{"formula": "Cd2K3Cl7", "sg": "#139", "case": "in the Rb3Cd2Cl7 lattice", "xc": "PBEsol", "lowest Γ-point phonon frequency excluding acoustic modes (imaginary reported as negative) [cm⁻¹]": -31.92}